DFT results

With r2SCAN+rVV10, we obtain for the band of the symmetric C-H stretch of CH3 bonded to O (one mode per cell) at the reacting site before the step OMe* → O* + CH3* (earlier: OMe is adsorbed alone) on uncovered (110) face of molybdenum (1.1 nm² cell) (remark: not checked against measurements) an out-of-plane IR intensity per cell of 18 km/mol. Calculations on H_i defect in amorphous In-W oxide, cation ratio In:W = 5:1 (165-atom sample no. 3) with HSE06 (relaxed in HSE06) (remark: a learned potential made the glass; the activation energy is too high, to judge by measurements on In-Ga-Zn oxides) yield an E$_m$ (long-range, from the deepest site), q = +1 of 1.21 eV. With rev-vdW-DF2, we obtain for the N-terminated (10$\bar{1}$1) surface of epsilon-phase TaN containing one As-on-Ta point defect at a depth of 0.6 Å (As relaxes off the site) (remark: this method missed its lab check on pure metals; metastable, as the impurity lies lower away from the site; reference state: metastable, as a structure with a displaced host atom lies lower) a segregation energy relative to the equivalent site 3.7 Å below the surface (negative if this site is favored) of -4.15 eV. With ωB97M-V//r2SCAN+rVV10, we obtain for OH adsorbed on chlorinated α-Al2O3(0001), with 5.1 terminal Cl and 5.1 bridging OH per nm² (coverage 0.73 per nm², intact) (remark: not checked against measurements) an E$_{ad}$ (negative values indicate attraction to the surface) of -1.06 eV. Calculations on a (100)-oriented cubic aluminum nitride surface in F$\bar{4}$3m, cubic (19.7 Å slab, relaxed in the 1×1 cell, cut between atomic planes 1.09 Å apart, with N outermost on one side and Al on the other, on the side cut with Al outermost, for the Al atom 2.21 Å below the outermost atom) with DFT-r2SCAN (remark: may depend on the slab's thickness) yield an outward relaxation relative to the bulk-terminated position of -0.01 Å, a displacement parallel to the surface from the ideal bulk site of 0.00 Å, a Bader charge of 2.40 e, a shortest aluminum-nitrogen distance of 1.889 Å and a site-resolved magnetic moment of 0.00 μ_B. Calculations on a primary knock-on magnesium atom in cubic magnesia in Fm$\bar{3}$m, cubic (bonded to 6 O, 184-atom cell at 0 K, kicked along [-1 0.09 0.76], 37° from pointing at a bonded neighbour, on a line that passes 0.5 Å from the Mg atom 2.9 Å ahead) with r2SCAN molecular dynamics yield a maximum excursion d$_{max}$ of the primary knock-on atom (PKA) following a recoil of 11.9 eV of 1.34 Å, a maximum excursion d$_{max}$ of the primary knock-on atom (PKA) following a recoil of 17.2 eV of 1.63 Å, a maximum excursion d$_{max}$ of the primary knock-on atom (PKA) following a recoil of 20.6 eV of 1.79 Å, a maximum excursion d$_{max}$ of the primary knock-on atom (PKA) following a recoil of 24.8 eV of 1.94 Å, a maximum excursion d$_{max}$ of the primary knock-on atom (PKA) following a recoil of 29.7 eV of 2.07 Å and a maximum excursion d$_{max}$ of the primary knock-on atom (PKA) following a recoil of 35.7 eV of 2.18 Å. With DFT-HSE06, we obtain for N_O point defect close to the interface of amorphous Al$_2$O$_3$ on amorphous In$_3$GaZn$_2$O$_8$ (2.4 Å into the amorphous In3GaZn2O8 from interface 1, at a site bonded to 2 Ga + 1 Zn) (remark: one site in one model; a metastable level; the glass itself may hold the carrier; includes a wider rearrangement of the stack; not converged with the cell's size; this method missed its lab check) a +1/0 trap level above the valence band edge of amorphous In$_3$GaZn$_2$O$_8$ of 1.53 eV, a depth of the (+1/0) defect level below the conduction band edge of amorphous In$_3$GaZn$_2$O$_8$ of 0.74 eV, a +1/0 trap level above the valence band edge of amorphous Al$_2$O$_3$ of 1.37 eV and a depth of the (+1/0) defect level below the conduction band edge of amorphous Al$_2$O$_3$ of 4.07 eV. With BEEF-vdW on rev-vdW-DF2 geometries, we obtain for an ordered monolayer of the carboxylic acid C9H18O2 (R-COOH → RCOO* + H*, R = octyl, H* on a surface anion) on bare wurtzite ZnO(10$\bar{1}$0) (3.98 molecules per nm², 2 per cell) (remark: this kind of calculation missed its lab check; such changes were mostly too negative) a work function shift ΔΦ on coating (vacuum-level step, excluding band bending) of -0.55 eV.